1. Y$_2$PtSi, film, in (001) orientation,, about 7 Å thick (on the ordered crystal's own axes), with Sc for the outermost Y: r2SCAN meta-GGA WF 3.14 eV